Q: What does DD-PBE0 on HSE06 geometries give for an oxygen–fluorine defect pair (O_{i}–F_{i}) in Si (charge 0, spin 1/2, about Cs symmetry, nucleus: Si with 4 Si at 2.34 to 2.36 Å, 5.39 Å from the atom with the most spin, mean of 2 alike) (remark: this charge is never the stable one; the isotropic part lacks core polarization)?
A: The isotropic HFCC of ²⁹Si is -51.7 MHz and the silicon-29 dipolar hyperfine coupling constant (A∥ − A_iso)/2 is -2.94 MHz.